Calculations on an In atom (neighbours O at 2.09, 2.12, 2.13, 2.22, 2.41 and 2.56 Å; nearest metal Zn at 3.19 Å; 3.37 Å from the defect) at an O vacancy (charge +2; the missing O was bonded to 1 In, 1 Ga and 2 Zn; nearest metals Zn at 1.6 Å, In at 2.3 Å, Zn at 2.3 Å, Ga at 2.7 Å and In at 3.4 Å) in melt-quenched amorphous InGaZnO4 (quench rate 270 K/ps) with DFT (r2SCAN) (remark: such values missed their lab check, which had only other elements; a learned potential made the glass) yield a ¹¹⁵In quadrupolar coupling constant C_Q of -187 MHz and a quadrupole asymmetry parameter η of 0.76.